r2SCAN+rVV10 run on SiH₂Cl₂/Al(111), clean surface, molecularly adsorbed at 0.91 per nm² (remark: partly dissociated, with a bond stretched by over 18%; at best metastable, as a reacted form is lower in r2SCAN+rVV10) finished: work function change upon adsorption = 0.34 eV
r2SCAN+rVV10 run on SiH(NMe2)3 adsorbed on bare Ti(0001), molecularly adsorbed at 0.84 per nm² (remark: the slab's magnetism is unchecked; the slab's magnetism is probably much exaggerated; at best metastable, as a reacted form is lower in r2SCAN+rVV10) finished: work function change upon adsorption = -1.41 eV, absolute value of the Hirshfeld magnetic moment on the adsorbate = 0.85 μ_B
rev-vdW-DF2 run on Cu(dmap)2 adsorbed on Al-terminated θ-CuAl2(001) precovered with 15.9 Al per nm², 1.83 nm² cell, dmap: 1-dimethylamino-2-propoxide (remark: an adsorbed state may be short-lived) finished: adsorption-induced work function change = -0.85 eV, maximum harmonic vibrational wavenumber of the adsorbate = 3032 cm-1
rev-vdW-DF2 run on CH₃CC(ads) on (Al,Ni)-terminated NiAl(110) with preadsorbed Al (12.8 nm⁻²), 0.94 nm² surface supercell finished: adsorption-induced work function change = -0.32 eV, maximum harmonic vibrational wavenumber of the adsorbate = 2992 cm-1
r2SCAN+rVV10 run on Si₂H₆ on unpassivated C54-TiSi₂(001), molecularly adsorbed at 0.64 per nm² (remark: partly dissociated, with a bond stretched by over 18%; the thin slab distorts; the surface is metastable, as it has a lower form; at best metastable, as a reacted form is lower in r2SCAN+rVV10) finished: work function change upon adsorption = 0.25 eV
rev-vdW-DF2 run on Al(Me-amd)(CH3) adsorbed on Al-terminated RuAl(100), Me-amd: N,N'-dimethylacetamidinate finished: ΔWF on adsorption, 1.07 nm² per adsorbate = 0.14 eV, maximum harmonic vibrational wavenumber of the adsorbate = 2998 cm-1
rev-vdW-DF2 run on star-C4 adsorbed on Al-terminated Al3Ti(110), star-C4: three bare carbon atoms around a fourth finished: ΔWF on adsorption, 1.4 nm² per adsorbate = 0.03 eV, maximum harmonic vibrational wavenumber of the adsorbate = 1270 cm-1
rev-vdW-DF2 run on Al(C2H5)(MeCp) adsorbed on Al/Sc-terminated Al3Sc(111) finished: ΔWF on adsorption, 1.16 nm² per adsorbate = -0.53 eV, maximum harmonic vibrational wavenumber of the adsorbate = 3117 cm-1
rev-vdW-DF2 run on N atom adsorbed on the Si/Ti-terminated (0001) surface of Ti₅Si₃ (remark: the program warned about an electronic state) finished: ΔWF on adsorption, 1.44 nm² per adsorbate = 0.05 eV, maximum harmonic vibrational wavenumber of the adsorbate = 471 cm-1
r2SCAN+rVV10 run on C₂H₂/Rh(111), clean surface, molecularly adsorbed at 1.01 per nm² finished: work function change upon adsorption = -0.35 eV
r2SCAN+rVV10 run on C₂H₂ on the TiN(111) surface passivated by a complete layer of NH where the next N layer would be, molecularly adsorbed at 1.08 per nm² (remark: an idealized termination) finished: work function change upon adsorption = -0.02 eV